DFT results

The (11-20) surface of HfZrN2 (P-6m2) (6.3 Å film) was studied in DFT (PBE), where its electronic density of states near the Fermi level (within about 0.2 eV) equals 0.552 states/eV per atom. orthorhombic TaHf<sub>2</sub>Ge<sub>4</sub>Si<sub>2</sub> (C222) was studied in DFT (PBEsol), where its average distance from Hf to its 10 nearest neighbors equals 2.807 Å. cubic Ir<sub>2</sub>W (Fd-3m) was studied in DFT (PBEsol), where its ΔH<sub>f</sub> equals 0.32 eV/atom. Within DFT (PBEsol), a neutral vacant Br site in cubic ordered Na<sub>3</sub>OBr<sub>0.5</sub>Cl<sub>0.5</sub> (Fm-3m) (40 atoms per supercell) (remark: doubtful) is found to have a total magnetic moment per cell of 0.151 μ_B and a largest on-site spin moment of 0.002 μ_B.